First-principles data

a-InGaZnO4 surface, no adsorbates, etch step (*F)2(*O)2(*OH)GaF → the surface without it + GaF3(g) (GaF3 leaving; once the site has reacted with 3 HF), cell area 1.16 nm² by RPBE//r²SCAN+rVV10 (remark: not checked against measurements; one patch of a glass that a learned potential made; other bonds change too) -> reaction energy to the separated products 0.79 eV
α-cristobalite SiO2(101) slab with single (Q3) silanols at a coverage of 4.9 nm⁻², Si atom (in C5H13OSi; bonded to O and 2 C, and to O of the surface) of the adsorbed product of the step O-SiMe2(NMe2)* + iPrOH → O-SiMe2(OiPr)* + HNMe2 (earlier: SiMe2(NMe2)2 binds at O-H and loses NMe2 as HNMe2), at a coverage of 0.61/nm² by PBEsol ΔSCF on r²SCAN+rVV10 geometries (remark: not checked against measurements; the product may have lower forms) -> ΔBE(Si 2p3/2) relative to Si bound to 2 N and 2 C in BDMADMS vapor 1.56 eV